Calculated properties

compound; system; theory; remark; result
Te at the coincidence interface of Cu(111) with Ru(0001); one solute atom per 0.72 nm², matched at 13:12 surface cells, rotated by 16.1°, Ru strained by -2.7% and -2.7%; DFT (r2SCAN); "not checked against measurements; an idealized interface, with no sites tried inside the Ru; the conductor would break within itself first"; FS segregation energy on the Ru side of the fracture (reference: substitutional solute in bulk Cu, negative = bound) -3.67 eV
Zr at the coincidence interface of Cu(111) with Al-terminated α-Al2O3(0001); one solute atom per 0.72 nm², matched at 13:4 surface cells, rotated by 13.9°, Al2O3 strained by -4.2% and -4.2%; DFT (r2SCAN); "not checked against measurements; an idealized interface, with no sites tried inside the Al2O3; the cell's two interfaces act on each other across the thin layer; the fracture surfaces are metastable"; ΔE_seg (free surface) for a solute moving from a bulk Cu substitutional site onto the Cu fracture surface, negative if bound -1.11 eV